HSE06 on r2SCAN geometries gives a Ga atom (neighbours O at 1.80, 1.89 and 1.90 Å; H at 1.58 Å; nearest metal In at 3.05 Å; 1.58 Å from the defect) at an O vacancy holding one H (charge +1; as H on metal; the missing O was bonded to 1 In, 2 Ga and 1 Zn; nearest metals Ga at 1.7 Å, In at 2.5 Å, Ga at 2.6 Å, Zn at 2.7 Å and Ga at 3.4 Å) in a-InGaZnO₄ at a low density of 5.53 g/cm³ (remark: such values missed their lab check; a learned potential made the glass) a quadrupole coupling C_Q of ⁷¹Ga of -26.6 MHz and a field-gradient asymmetry η of 0.31.

PBEsol on HSE06 geometries predicts that a F–vacancy defect pair (FO–VO) in m-HfO₂ (charge 0, spin 1/2, on the O site with 4 Hf at a mean 2.20 Å and the O site with 3 Hf at a mean 2.08 Å, about C1 symmetry, nucleus: Hf with 7 O at 2.04 to 2.27 Å, 3.57 Å from the atom with the most spin) has a net spin on the atom (in its Voronoi cell) of 0.011 electrons.

LAK on r2SCAN geometries predicts that an O atom (neighbours Zn at 1.96 Å (which has 4 O), Zn at 1.99 Å (5 O), Zn at 2.00 Å (4 O), In at 2.34 Å (6 O); 3.44 Å from the defect) at an O vacancy (charge +1; the missing O was bonded to 2 In and 2 Zn; nearest metals Zn at 1.8 Å, Zn at 2.3 Å, In at 2.4 Å, In at 2.6 Å and Zn at 2.8 Å) in amorphous In-Zn-O with In:Zn = 1:3 (remark: a learned potential made the glass; it may ionize in a larger cell; this form is never the stable one in HSE06) has a net s spin on the atom (in its PAW sphere) of 0.005 electrons and a net p spin on the atom (in its PAW sphere) of 0.043 electrons.

r2SCAN gives AlN (space group P6₃mc) (B4 structure, equitriaxial tension) a distance between the Al-N neighbours that the load stretches most (at 0% mean linear strain) of 1.899 Å, a distance between the Al-N neighbours that the load stretches most (at 0.8% mean linear strain) of 1.914 Å, a distance between the Al-N neighbours that the load stretches most (at 2% mean linear strain) of 1.936 Å, a distance between the Al-N neighbours that the load stretches most (at 4% mean linear strain) of 1.974 Å, a distance between the Al-N neighbours that the load stretches most (at 6% mean linear strain) of 2.013 Å and a distance between the Al-N neighbours that the load stretches most (at 8% mean linear strain) of 2.052 Å.

PBE0-D3(BJ) on r2SCAN+rVV10 geometries predicts that the reaction Si-H + H2S → Si-SH + H2 of one molecule with one Si-H bond in amorphous SiCN:H dielectric whose H atomic fraction is 39% (represented by Si₃₆N₂₂C₂₈H₅₄) (at one 1.49 Å bond picked as typical, with the attacked Si bonded to H at 1.49, N at 1.74, N at 1.75 and C at 1.88 Å, and the leaving H to 1 Si) (remark: not checked against measurements; the glass is a bond-switching model) has an energy of the molecule beside the bond before it reacts (relative to the free gas and the empty glass) of -0.32 eV.

r2SCAN predicts that an In atom (bonded to 4 O; 3.72 Å from the defect) at interstitial H (charge -1; as H on metal; nearest metals In at 1.9 Å, In at 2.0 Å, In at 3.2 Å, In at 3.4 Å and In at 3.5 Å) in amorphous In-Ga-O with In:Ga = 3:1 (remark: not checked against measurements; a learned potential made the glass; usually not the lowest form at this charge; without the cell's charged background, about 0.2 eV higher per unit of positive charge; with the core hole its sign may differ) has an initial-state In 1s binding-energy shift (relative to its element's mean in the defect-free film) of 0.05 eV and an initial-state In 1s binding-energy shift (relative to the same atom without the defect) of -0.02 eV.

r2SCAN+rVV10 gives HBr-dosed m-ZrO₂(1̄11), initially clean, at an uptake of 3.0 HBr nm⁻² (1.33 nm² surface cell) (remark: a rebuilt layer, which a real surface needn't reach) a mean Bader charge before the modification (surface O bonded to 1 H of the added atoms) of -1.22 e, a mean Bader charge after the modification (surface O bonded to 1 H of the added atoms) of -1.29 e, a mean length of the intact back bonds to Zr before the modification (surface O bonded to 1 H of the added atoms) of 1.979 Å and a mean length of the intact back bonds to Zr after the modification (surface O bonded to 1 H of the added atoms) of 2.164 Å.

PBEsol ΔSCF on r2SCAN+rVV10 geometries predicts that a C atom (in C4H12NSi; bonded to 3 H and Si; one of 2 alike) of reacted SiMe3(NMe2) (split into C4H12NSi (on Ir and O) and CH3 (on O)) on Ir(111), with a quarter layer of O in fcc hollows (2×2) (coverage 0.98 per nm²) (remark: its lab check passed, but had no case like this; other products may be lower; the hole is probably overscreened in this small cell) has a core-level C 1s binding energy (from the Fermi level, calibrated to one measured line) of 284.19 eV.

harmonic transition-state theory on optB88-vdW//rev-vdW-DF2 gives the bond scission of adsorbed CHCC that gives CH* and C2* on the Si-terminated (101̄2) surface of TaSi₂ (remark: the same calculation in rev-vdW-DF2 missed its lab check on barriers; the surface itself rearranges) a log10 of the forward rate constant in s⁻¹ (200 °C) of -2.0, a log10 of the forward rate constant in s⁻¹ (300 °C) of 0.6 and a log10 of the forward rate constant in s⁻¹ (400 °C) of 2.5.

r2SCAN ΔSCF on r2SCAN+rVV10 geometries predicts that a C atom (bonded to 3 H and O) of intact adsorbed MeOH on pristine (010) facet of Pnma NiSi (smallest lattice constant b) (θ = 0.89 nm⁻²) (remark: its lab check passed, but had no case like this; the thin slab distorts; the surface is metastable, as it has a lower form) has a core-level C 1s binding energy (from the Fermi level, calibrated to one measured line) of 287.05 eV.

r2SCAN gives Be on C's site next to O on C's site in C (space group Fd-3m) (charge -2, Cs symmetry, atom: the defect's O, with 2 C and 1 Be as neighbours) an on-site force constant (stiffest axis, with all other atoms held) of 39.0 eV/Å², an on-site force constant (middle axis, with all other atoms held) of 37.5 eV/Å² and an on-site force constant (softest axis, with all other atoms held) of 18.5 eV/Å².

r2SCAN with spin–orbit coupling predicts that BaAg₅ (space group P6/mmm) (remark: not checked against measurements) has a Fermi surface area summed over both spins of 20.7 Å⁻², a mean Fermi velocity of 7.73 ×10⁵ m/s and a density of states at the Fermi level of 0.603 states/(eV atom).